Relaxed structures from a DFT study of the aqueous equilibrium [Y(C6H6O7)(H2O)5]⁺ ⇌ [Y(C6H5O7)(H2O)5] + H⁺; ligand, in any protonation state: citrate

They can include metastable forms and fragments. Learned potentials proposed many of the starting structures.

A dissolved species (6 C, 16 H, 12 O and 1 Y atoms, charge +1, singlet), relaxed in B3LYP-D4 in a continuum of water:
35
pbc="F F F"
Y 0.004 0.276 -1.472
O -0.222 0.531 0.887
C -0.442 -0.693 1.61
C -1.933 -1.064 1.558
C -2.588 -1.165 0.172
O -2.002 -0.661 -0.849
O -3.704 -1.716 0.114
C 0.025 -0.497 3.05
C 1.488 -0.149 3.174
O 1.856 0.015 4.444
O 2.275 -0.025 2.249
C 0.383 -1.802 0.9
O 0.703 -1.584 -0.315
O 0.633 -2.839 1.531
H -2.498 -0.296 2.114
H -2.095 -2.013 2.087
H -0.165 -1.4 3.649
H -0.557 0.313 3.52
O -1.613 0.875 -3.179
O 0.183 -1.501 -3.074
O 1.307 1.264 -3.267
O -0.45 2.594 -1.057
O 2.121 0.956 -0.47
H -0.83 1.221 1.201
H 2.805 0.246 4.487
H -2.538 0.749 -2.913
H -1.572 1.754 -3.589
H 0.269 -1.324 -4.024
H 0.785 -2.236 -2.879
H 1.779 0.662 -3.865
H 1.95 1.95 -3.027
H -0.634 3.171 -1.816
H 0.151 3.093 -0.481
H 2.184 0.606 0.444
H 2.94 0.69 -0.916

A dissolved species (6 C, 18 H, 13 O and 1 Y atoms, charge +1, singlet), relaxed in B3LYP-D4 in a continuum of water:
38
pbc="F F F"
Y 0.014 -1.547 0.891
O -1.037 2.384 -0.396
C -0.054 1.942 -1.343
C -0.724 1.039 -2.41
C -1.306 -0.226 -1.795
O -0.462 -1.061 -1.316
O -2.544 -0.388 -1.724
C 0.539 3.182 -2.03
C 1.16 4.212 -1.108
O 2.157 4.851 -1.398
O 0.536 4.436 0.047
C 1.027 1.122 -0.587
O 0.666 0.672 0.553
O 2.123 0.904 -1.128
H -1.511 1.624 -2.904
H 0.035 0.756 -3.154
H 1.288 2.882 -2.771
H -0.276 3.695 -2.568
O -1.052 -0.137 2.542
O 1.687 -1.561 2.623
O 0.204 -3.769 0.003
O -2.346 -1.905 0.544
O 2.222 -1.683 -0.143
O -0.739 -3.045 2.66
H -0.979 1.775 0.367
H -0.231 3.806 0.127
H -0.577 0.674 2.784
H -1.32 -0.551 3.378
H 2.554 -1.191 2.393
H 1.46 -1.193 3.492
H 0.327 -3.852 -0.956
H -0.503 -4.394 0.232
H -2.629 -1.428 -0.279
H -2.963 -1.641 1.243
H 2.424 -0.806 -0.55
H 2.329 -2.334 -0.853
H -1.444 -3.671 2.431
H -0.055 -3.573 3.102

A dissolved species (6 C, 20 H, 14 O and 1 Y atoms, charge +1, singlet), relaxed in B3LYP-D4 in a continuum of water:
41
pbc="F F F"
Y -0.964 -1.347 1.11
O -0.067 1.836 -2.25
C 1.138 1.752 -1.508
C 2.12 0.766 -2.202
C 1.547 -0.65 -2.194
O 2.186 -1.56 -1.601
O 0.411 -0.812 -2.74
C 1.762 3.145 -1.462
C 0.908 4.179 -0.766
O -0.017 3.926 -0.019
O 1.24 5.459 -0.978
C 0.884 1.189 -0.082
O -0.195 0.539 0.085
O 1.775 1.316 0.786
H 2.248 1.105 -3.242
H 3.093 0.786 -1.698
H 2.724 3.113 -0.927
H 1.981 3.481 -2.487
O -1.81 -0.33 3.119
O 0.942 -0.633 2.415
O -0.597 -3.085 2.775
O 0.797 -2.755 0.307
O -3.004 -2.627 1.313
O -2.874 0.056 0.447
O -1.464 -1.911 -1.178
H -0.271 0.924 -2.55
H 1.984 5.546 -1.6
H -1.352 -0.525 3.952
H -2.758 -0.394 3.314
H 1.384 0.116 1.927
H 1.624 -1.305 2.565
H -1.343 -3.405 3.307
H -0.085 -3.873 2.536
H 0.498 -3.627 0.006
H 1.321 -2.375 -0.457
H -2.921 -3.586 1.436
H -3.676 -2.508 0.623
H -2.55 0.912 0.122
H -3.564 0.265 1.096
H -2.296 -1.524 -1.491
H -0.763 -1.58 -1.807

A dissolved species (6 C, 14 H, 11 O and 1 Y atoms, charge +1, singlet), relaxed in B3LYP-D4 in a continuum of water:
32
pbc="F F F"
Y 1.162 1.342 0.173
O 0.093 -0.767 0.17
C -1.342 -0.696 0.105
C -1.81 -0.411 -1.336
C -1.279 0.843 -2.038
O -0.243 1.437 -1.564
O -1.862 1.216 -3.07
C -1.939 -2.012 0.626
C -1.418 -3.236 -0.087
O -0.31 -3.312 -0.601
O -2.268 -4.254 -0.068
C -1.755 0.477 1.034
O -0.824 1.304 1.325
O -2.933 0.563 1.402
H -2.908 -0.371 -1.353
H -1.519 -1.26 -1.976
H -3.034 -1.987 0.567
H -1.672 -2.142 1.688
O 2.326 0.556 2.094
O 1.094 3.394 1.364
O 2.619 2.838 -0.998
O 2.726 -0.09 -0.911
H 0.376 -1.6 -0.265
H -1.862 -5.038 -0.488
H 2.544 -0.388 2.155
H 2.004 0.811 2.974
H 1.894 3.907 1.561
H 0.518 3.474 2.141
H 2.379 3.777 -1.065
H 2.925 2.58 -1.883
H 3.676 0.101 -0.851
H 2.642 -1.054 -0.827

A dissolved species with 12 outer waters (6 C, 40 H, 24 O and 1 Y atoms, charge +1, singlet), relaxed in B3LYP-D4 in a continuum of water:
71
pbc="F F F"
Y -0.156 -0.687 -1.059
O -0.841 -0.522 1.207
C -1.056 -1.76 1.886
C -2.489 -2.258 1.587
C -2.949 -2.062 0.139
O -2.081 -1.927 -0.783
O -4.182 -2.044 -0.086
C -0.86 -1.534 3.386
C 0.472 -0.915 3.749
O 0.519 -0.52 5
O 1.416 -0.795 2.968
C -0.02 -2.784 1.35
O 0.559 -2.483 0.254
O 0.162 -3.831 1.989
H -3.202 -1.731 2.236
H -2.576 -3.329 1.828
H -0.956 -2.481 3.938
H -1.651 -0.87 3.766
O -1.556 0.008 -2.928
O 0.292 -2.488 -2.594
O 1.464 0.207 -2.663
O -0.702 1.587 -0.642
O 1.805 0.067 0.221
H -1.547 0.14 1.464
H 1.404 -0.082 5.259
H -2.52 -0.105 -2.756
H -1.417 0.963 -3.164
H 0.389 -2.194 -3.524
H 1.122 -2.964 -2.347
H 1.205 -0.041 -3.576
H 1.557 1.195 -2.654
H -1.665 1.778 -0.745
H -0.459 1.93 0.25
H 1.684 -0.28 1.128
H 2.605 -0.371 -0.155
O 3.45 1.121 3.18
H 2.751 0.446 3.033
H 3.111 1.924 2.754
O 2.493 -3.577 -1.343
H 3.058 -2.778 -1.418
H 1.886 -3.353 -0.6
O -0.99 2.589 -3.57
H -0.107 2.767 -3.179
H -0.872 2.716 -4.523
O -4.22 -0.245 -2.169
H -5.021 -0.254 -2.714
H -4.317 -0.978 -1.507
O -2.724 1.229 1.886
H -2.203 1.991 2.185
H -3.082 1.506 1.01
O 2.72 0.651 5.765
H 3.095 1 4.919
H 2.507 1.431 6.3
O 3.637 -1.017 -1.485
H 4.521 -0.668 -1.674
H 3.019 -0.564 -2.104
O 0.113 2.572 1.826
H 0.3 1.773 2.342
H 0.978 2.813 1.427
O 2.336 2.75 0.174
H 3.258 2.95 0.396
H 2.258 1.765 0.206
O 0.195 -0.916 -4.861
H -0.653 -0.615 -4.469
H 0.08 -0.914 -5.822
O 1.602 2.907 -2.476
H 2.278 3.361 -3.001
H 1.892 2.983 -1.533
O -3.423 1.904 -0.695
H -3.879 2.724 -0.935
H -3.814 1.189 -1.256

A dissolved species with 12 outer waters (6 C, 42 H, 25 O and 1 Y atoms, charge +1, singlet), relaxed in B3LYP-D4 in a continuum of water:
74
pbc="F F F"
Y 0.567 -1.881 0.738
O -1.66 1.258 0.399
C -0.911 1.479 -0.803
C -1.483 0.633 -1.959
C -1.319 -0.868 -1.791
O -0.204 -1.292 -1.359
O -2.264 -1.644 -2.097
C -1.067 2.971 -1.161
C -0.561 3.922 -0.1
O 0.068 4.94 -0.341
O -0.859 3.613 1.161
C 0.586 1.142 -0.559
O 0.881 0.463 0.463
O 1.417 1.578 -1.385
H -2.542 0.888 -2.093
H -0.954 0.905 -2.887
H -0.56 3.195 -2.105
H -2.142 3.179 -1.293
O -0.889 -0.71 2.245
O 2.148 -1.241 2.423
O 0.757 -3.965 -0.487
O -1.754 -2.844 0.558
O 2.676 -1.95 -0.381
O 0.587 -3.596 2.398
H -1.247 0.56 0.963
H -1.319 2.725 1.173
H -0.453 -0.224 2.989
H -1.791 -0.996 2.514
H 2.944 -0.737 2.108
H 1.727 -0.651 3.09
H 0.1 -4.057 -1.23
H 0.665 -4.774 0.039
H -2.094 -2.725 -0.349
H -2.447 -2.453 1.147
H 3.143 -1.137 -0.707
H 2.692 -2.592 -1.106
H -0.092 -4.312 2.295
H 0.6 -3.344 3.333
O -4.834 -0.769 -1.878
H -3.916 -1.106 -2.032
H -5.392 -1.561 -1.842
O -3.452 -1.547 2.209
H -3.893 -0.845 1.652
H -4.128 -1.924 2.791
O 4.752 1.787 -3.288
H 3.913 2.296 -3.419
H 5.427 2.458 -3.107
O 1.361 2.965 2.935
H 0.638 3.281 2.361
H 1.502 3.68 3.574
O 0.719 0.543 3.983
H 0.938 1.46 3.671
H 0.634 0.59 4.946
O 2.246 2.948 -3.608
H 2.039 3.882 -3.378
H 1.818 2.441 -2.885
O -1.029 -4.123 -2.522
H -1.544 -3.288 -2.422
H -1.677 -4.836 -2.418
O -1.315 -5.343 1.622
H -1.656 -4.552 1.144
H -2.025 -5.606 2.226
O -4.326 0.398 0.58
H -3.435 0.782 0.427
H -4.568 -0.016 -0.284
O 3.797 0.42 -1.043
H 4.317 0.775 -1.8
H 2.925 0.891 -1.125
O 4.334 0.175 1.622
H 4.316 1.044 2.051
H 4.223 0.36 0.657
O 1.383 5.472 -2.775
H 0.901 5.289 -1.938
H 2.063 6.119 -2.533

A dissolved species with 12 outer waters (6 C, 44 H, 26 O and 1 Y atoms, charge +1, singlet), relaxed in B3LYP-D4 in a continuum of water:
77
pbc="F F F"
Y 0.354 -0.467 0.586
O -0.896 3.107 -0.577
C 0.284 3.059 -1.385
C -0.02 2.386 -2.73
C -0.353 0.904 -2.646
O 0.005 0.248 -1.632
O -0.953 0.386 -3.633
C 0.703 4.523 -1.625
C 0.925 5.361 -0.378
O 1.784 6.224 -0.304
O 0.098 5.152 0.643
C 1.429 2.283 -0.68
O 1.174 1.75 0.454
O 2.524 2.201 -1.263
H -0.848 2.916 -3.222
H 0.856 2.476 -3.392
H 1.612 4.563 -2.235
H -0.104 5.018 -2.191
O -0.304 0.935 2.757
O 1.955 -0.712 2.342
O 1.252 -2.788 0.413
O -1.2 -2.014 -0.61
O 2.548 -0.55 -0.612
O -0.866 -1.707 2.27
H -1.111 2.23 -0.169
H -0.497 4.379 0.421
H 0.19 1.761 2.944
H -0.236 0.397 3.559
H 2.737 -1.262 2.104
H 2.298 0.038 2.89
H 0.637 -3.515 0.646
H 2.125 -2.963 0.819
H -0.986 -2.116 -1.571
H -1.202 -2.929 -0.249
H 2.779 0.343 -0.942
H 2.432 -1.127 -1.404
H -1.648 -2.306 2.177
H -0.293 -2.122 2.931
O -1.733 0.781 0.56
H -1.927 0.968 1.494
H -2.531 0.349 0.149
O 1.351 3.177 2.743
H 1.352 2.833 1.819
H 1.068 4.101 2.678
O 6.458 -2.944 1.739
H 6.724 -2.722 2.646
H 6.646 -3.893 1.656
O -5.066 -2.496 0.716
H -5.72 -2.049 1.276
H -4.65 -1.779 0.177
O 3.01 1.298 3.862
H 2.493 2.092 3.601
H 2.814 1.167 4.802
O -3.577 -0.69 -0.679
H -3.702 -0.28 -1.567
H -2.789 -1.281 -0.761
O 3.837 -2.304 1.195
H 4.777 -2.532 1.388
H 3.831 -1.689 0.437
O -3.644 0.685 -3.058
H -4.246 0.525 -3.8
H -2.735 0.549 -3.412
O -0.642 -2.237 -3.277
H -0.82 -1.283 -3.511
H -1.182 -2.78 -3.87
O -3.456 3.27 -1.867
H -2.563 3.26 -1.467
H -3.542 2.392 -2.295
O -2.948 -3.453 2.11
H -3.759 -3.123 1.635
H -3.253 -3.776 2.971
O 1.944 -2.647 -2.319
H 1.673 -2.916 -1.416
H 1.087 -2.511 -2.781
O -0.932 -4.493 0.615
H -1.114 -5.299 0.11
H -1.716 -4.338 1.193
